Calculated properties

HSE06 on r2SCAN geometries gives an In atom (bonded to 6 O; 3.87 Å from the defect) at an O vacancy (charge +2; the missing O was bonded to 2 In and 1 Zn; nearest metals In at 2.0 Å, In at 2.1 Å, Zn at 2.8 Å, Zn at 3.3 Å and Zn at 3.5 Å) in amorphous In-Zn mixed oxide with a molar In-to-Zn ratio of 1:1 (remark: such values missed their lab check, which had only other elements; a learned potential made the glass) a ¹¹⁵In quadrupole coupling C_Q (eQV_zz/h) of -159 MHz.
r2SCAN gives an In atom (bonded to 5 O; to 6 O without the defect; 3.32 Å from the defect) at interstitial H (charge -1; as a hydroxyl; nearest metals In at 2.5 Å, In at 2.8 Å, In at 2.8 Å, Ga at 2.8 Å and Zn at 2.9 Å) in amorphous In-Ga-Zn oxide (In:Ga:Zn = 10:1:1) (remark: such values missed their lab check, which had only other elements; a learned potential made the glass; it may ionize in a larger cell; metals trap two of the electrons, and in HSE06 such forms are almost never as stable as charge +1; includes a lasting rearrangement of the glass) a ¹¹⁵In quadrupole coupling C_Q (eQV_zz/h) of 176 MHz and a quadrupolar asymmetry parameter η$_{Q}$ of 0.19.
HSE06 on r2SCAN geometries predicts that an In atom (bonded to 5 O at 2.03 to 2.22 Å) in In-Ga-Zn oxide (amorphous, 2:1:1 metal atomic ratio) (defect-free quenched configuration #1) (remark: such values missed their lab check, which had only other elements; a learned potential made the glass) has a ¹¹⁵In quadrupole coupling C_Q (eQV_zz/h) of -211 MHz.
LAK on r2SCAN geometries predicts that an In atom (bonded to 7 O; 3.97 Å from the defect) at an O vacancy holding one H (charge +1; as H on metal; the missing O was bonded to 3 In; nearest metals In at 1.6 Å, In at 2.2 Å, In at 2.4 Å, In at 3.1 Å and In at 3.8 Å) in amorphous form of In$_{2}$O$_{3}$ (remark: such values missed their lab check, which had only other elements; a learned potential made the glass; includes a lasting rearrangement of the glass) has a ¹¹⁵In quadrupole coupling C_Q (eQV_zz/h) of 222 MHz.
r2SCAN predicts that an In atom (bonded to 6 O at 2.10 to 2.37 Å) in In-Ga-Zn oxide (amorphous, 5:1:6 metal atomic ratio) (defect-free quenched configuration #1) (remark: such values missed their lab check, which had only other elements; a learned potential made the glass) has a ¹¹⁵In quadrupole coupling C_Q (eQV_zz/h) of -151 MHz and a quadrupolar asymmetry parameter η$_{Q}$ of 0.56.
HSE06 on r2SCAN geometries predicts that an In atom (bonded to 5 O; 3.84 Å from the defect) at an O vacancy (charge 0; the missing O was bonded to 2 In and 1 Ga; nearest metals Ga at 1.9 Å, In at 1.9 Å, In at 2.4 Å, Zn at 3.3 Å and Zn at 3.4 Å) in a-InGaZnO$_{4}$ at a low density of 4.75 g/cm³ (remark: such values missed their lab check, which had only other elements; a learned potential made the glass; the structure isn't a minimum in HSE06; the sign means little, as η is near 1) has a ¹¹⁵In quadrupole coupling C_Q (eQV_zz/h) of 271 MHz.
HSE06 on r2SCAN geometries gives an In atom (with a share of the trapped electrons; neighbours O at 2.07, 2.09 and 2.27 Å; nearest metal Zn at 2.45 Å; 4.27 Å from the defect) at interstitial H (charge -1; as a hydroxyl; nearest metals Ga at 2.5 Å, Zn at 2.6 Å, Zn at 2.6 Å, In at 2.6 Å and Zn at 2.7 Å) in In-Ga-Zn oxide (amorphous, 1:1:4 metal atomic ratio) (remark: such values missed their lab check, which had only other elements; a learned potential made the glass; it may ionize in a larger cell; metals trap two of the electrons, and in HSE06 such forms are almost never as stable as charge +1) a ¹¹⁵In quadrupole coupling C_Q (eQV_zz/h) of -500 MHz and a quadrupolar asymmetry parameter η$_{Q}$ of 0.66.
LAK on r2SCAN geometries predicts that an In atom (bonded to 5 O; 2.98 Å from the defect) at interstitial H (charge -1; as H on metal; nearest metals Ga at 1.5 Å, Ga at 2.5 Å, In at 2.6 Å, In at 3.0 Å and In at 3.1 Å) in In-Ga-Zn oxide (amorphous, 2:2:1 metal atomic ratio) (remark: such values missed their lab check, which had only other elements; a learned potential made the glass; usually not the lowest form at this charge; includes a lasting rearrangement of the glass; the sign means little, as η is near 1) has a ¹¹⁵In quadrupole coupling C_Q (eQV_zz/h) of -261 MHz.
r2SCAN gives an In atom (bonded to 6 O; 2.83 Å from the defect) at interstitial H (charge +1; as a hydroxyl; nearest metals In at 2.4 Å, In at 2.8 Å, Zn at 2.8 Å, In at 2.8 Å and In at 2.9 Å) in In-Ga-Zn oxide (amorphous, 3:1:1 metal atomic ratio) (remark: such values missed their lab check, which had only other elements; a learned potential made the glass) a ¹¹⁵In quadrupole coupling C_Q (eQV_zz/h) of 172 MHz and a quadrupolar asymmetry parameter η$_{Q}$ of 0.69.
HSE06 on r2SCAN geometries gives an In atom (bonded to 6 O; 2.71 Å from the defect) at interstitial H (charge +1; as a hydroxyl; nearest metals In at 2.7 Å, In at 2.8 Å, In at 2.8 Å, Ga at 3.0 Å and In at 3.2 Å) in amorphous In-Ga mixed oxide with a molar In-to-Ga ratio of 3:1 (remark: such values missed their lab check, which had only other elements; a learned potential made the glass; includes a lasting rearrangement of the glass) a ¹¹⁵In quadrupole coupling C_Q (eQV_zz/h) of 183 MHz.
LAK on r2SCAN geometries predicts that an In atom (bonded to 5 O and 1 H; to 6 O without the defect; 2.03 Å from the defect) at interstitial H (charge -1; as H on metal; nearest metals In at 1.9 Å, In at 2.0 Å, In at 2.7 Å, In at 2.9 Å and In at 3.4 Å) in amorphous In-Zn mixed oxide with a molar In-to-Zn ratio of 5:1 (remark: such values missed their lab check, which had only other elements; a learned potential made the glass; usually not the lowest form at this charge; includes a lasting rearrangement of the glass) has a ¹¹⁵In quadrupole coupling C_Q (eQV_zz/h) of -162 MHz.
LAK on r2SCAN geometries gives an In atom (neighbours O at 2.01, 2.14, 2.20 and 2.22 Å; H at 1.85 Å; nearest metal Ga at 2.86 Å; 1.85 Å from the defect) at an O vacancy holding one H (charge +1; as H on metal; the missing O was bonded to 3 In and 1 Ga; nearest metals In at 1.9 Å, In at 2.2 Å, In at 2.6 Å, Ga at 2.7 Å and In at 3.8 Å) in In-Ga-Zn oxide (amorphous, 3:2:1 metal atomic ratio) (remark: such values missed their lab check, which had only other elements; a learned potential made the glass) a ¹¹⁵In quadrupole coupling C_Q (eQV_zz/h) of 142 MHz and a quadrupolar asymmetry parameter η$_{Q}$ of 0.60.